First-principles data

PBEsol predicts that a neutral O vacancy defect (VO) (site 1 of 4) in ordered Hf0.5Ti0.5O2 (space group P21, No. 4) (24-atom host supercell, chemical potentials taken from the elemental phases) has a formation enthalpy of 5.65 eV.